Computed values

Crystal	Symmetry	Method	Result
Fe2RuSi	F-43m	DFT-r2SCAN	formation energy -0.3 eV/atom
Sc₆C₃Se₂	C2/m, #12	DFT-r2SCAN	elastic constant (C44) 64.3 GPa; elastic constant (C55) 68.0 GPa; elastic constant (C66) 75.3 GPa; elastic constant (C15) -10.1 GPa; elastic constant (C25) 10.8 GPa; elastic constant (C35) 0.3 GPa